First-principles data

Within HSE, interstitial H near the interface of amorphous HfO2 on amorphous Al2O3 (2.3 Å into the amorphous HfO2 from interface 2, bonded to 1 O at charge +1, bonded to 2 Hf at charge -1) (remark: one site in one model; a metastable level; the H stays a proton, with its electrons on the stack's own atoms; its depth differs with its charge; this method missed its lab check) is found to have an E(0/-1) − E_V, with E_V of amorphous HfO2 of 2.50 eV, an E_C − E_t (0/-1, a-HfO2) of 3.06 eV, an E(0/-1) − E_V, with E_V of amorphous Al2O3 of 2.24 eV and an E_C − E_t (0/-1, a-Al2O3) of 3.19 eV.
interstitial H near the interface of amorphous HfO2 on amorphous SiO2 (0.8 Å into the amorphous SiO2 from interface 1, bonded to 1 O at charge +1, bonded to 1 Hf at charge -1) was studied in HSE (remark: one site in one model; includes a wider rearrangement of the stack; not converged with the cell's size; this method missed its lab check), where its E(+1/-1) − E_V, with E_V of amorphous HfO2 equals 3.68 eV, its E_C − E_t (+1/-1, a-HfO2) equals 1.87 eV, its E(+1/-1) − E_V, with E_V of amorphous SiO2 equals 4.51 eV and its E_C − E_t (+1/-1, a-SiO2) equals 2.97 eV.